Compound; Case; Theory; Remark; Ga 2p3/2 core ionization energy (relative to the vacuum level of the surface with no adsorbate, calibrated using one experimental peak) [eV]
pristine (010) facet of β-phase Ga2O3; "surface Ga atom (bonded to 3 O, and to Cl of the adsorbate; level with the adsorbate-free surface's top heavy atom; one of 2 alike) beside intact adsorbed HfCl4, coverage 0.73 per nm²"; PBEsol ΔSCF on r2SCAN+rVV10 geometries; "its lab check passed, but had no case like this; the surface is metastable, as it has a lower form; its calibration, in a metal, may not carry over; at best metastable, as a reacted form is lower; a bond of the surface opens"; 1123.60